- F$_6$Mg$_2$Pb (P4/mmm, tetragonal): HSE06 theoretical energy band gap 6.73 eV
- GeO$_3$SeSr$_2$ (Cmc2$_1$, orthorhombic): r2SCAN+rVV10 formation energy per atom -2.37 eV atom⁻¹
- PoSeTe (R3m, rhombohedral): r2SCAN+rVV10 mass density 6.99 g/cc, energy above the convex hull of competing phases -31 meV atom⁻¹, cohesive energy 2.62 eV atom⁻¹
- Mo2BrF5 (Cm): r2SCAN+rVV10 net magnetic moment μ 0.00 μB/atom